| crystal | system | method | remark | solute-induced increase in specific grain boundary resistance [fΩ m²] | resistance-area product [fΩ m²] | ⟨R⟩, average electron reflection probability [%] | Landauer–Büttiker conductance per unit area [×10¹⁵ S/m²] |
|---|---|---|---|---|---|---|---|
| S at the Σ = 9 (114)[11̄0] symmetric tilt grain boundary in bcc W | interstitial site, solute coverage 2.35 atoms/nm² | r2SCAN + Landauer transport | this method missed its lab check on pure metals' clean boundaries; may not be converged | 0.28 | 1.60 | 58.2 | 0.3634 |
| O at the Σ9 (114)[11̄0] symmetric tilt grain boundary in fcc Ir | substitutional solute on the Ir site, 0.8 atoms nm⁻² | r2SCAN + Landauer transport | this method missed its lab check on pure metals' clean boundaries; a lower structure may exist; may not be converged | 0.027 | 0.577 | 54.1 | 0.9377 |